First-principles data

[HSE06 ΔSCF on r2SCAN+rVV10 geometries] amorphous SiO2 surface with Si-CH3 species at an areal density of 4.1 nm⁻², C atom (bonded to 3 H and C; C-C 1.50 Å) of intact adsorbed AlMe2(OiPr), surface coverage 0.69 nm⁻² (remark: not checked against measurements; one small patch, and a learned potential made the glass): C 1s XPS chemical shift vs. C bonded to 3 H and one C in gaseous Me2Al(OiPr) = -0.86 eV